| Formula | Symmetry | Case | Functional | Remark | Calculated lowest direct band-gap energy E_dir [eV] | experimental value |
|---|---|---|---|---|---|---|
| rhombohedral MgO3Si | R32, #155 | - | WC | - | 5.420 | MgO3Si (enstatite, Pbca): band gap = 8.8 eV (300 K, normal-incidence specular reflectance) |
| AlGaTa2O8 | Cm | - | DD-r2SCANH+SOC | - | 7.301 | - |
| monoclinic AcRb2S4Y | P2/m, #10 | using the Rb2AcYSe4 cell parameters | HSE06 | - | 3.592 | - |
| rhombohedral AuO2Sc | R-3m, #166 | - | MN12-SX | - | 3.125 | - |
| trigonal Al3N2P | P3m1, #156 | - | HISS | doubtful | 0.405 | - |
| triclinic Mg6O3SSe2 | P1, #1 | (100) biaxial strain, ε∥ = +3%, ε⊥ = 0 | r2SCAN+rVV10 | - | 2.180 | - |
| rhombohedral ordered GeSe0.5Te0.5 | R3m, #160 | biaxially strained by +2% in the (0001) plane | TASK | - | 1.435 | - |
| orthorhombic SSeZr | Pnma, #62 | - | LDA | - | 0.554 | - |
| tetragonal CsKNa2Te2 | P4mm, #99 | biaxially strained by -1.2% in the (110) plane | DD-RSH-CAM | - | 3.583 | - |
| monoclinic ClSSb | C2/m, #12 | - | mBJ | - | 2.354 | - |
| monoclinic BrS2Sb2ScSe2 | C2/m, #12 | uniaxial strain ε = -1% along [010] | DD-r2SCANH | - | 2.180 | - |
| rhombohedral I6LaNa2Rb | R3, #146 | - | DD-RSH-CAM | - | 5.877 | - |
| rhombohedral AlBGa2P4 | R3m, #160 | (11-20) biaxial strain, ε∥ = -2.25%, ε⊥ = 0 | HSE12s | - | 1.618 | - |
| trigonal LaLi2NaSb2 | P-3m1, #164 | - | sX-LDA | - | 1.047 | - |
| monoclinic CaMoO6Pb2 | C2/m, #12 | using the Ba2CaMoO6 cell parameters | PBEsol | - | 1.635 | - |
| Sr4P2BrI | R-3m | - | HSE06 | - | 2.482 | - |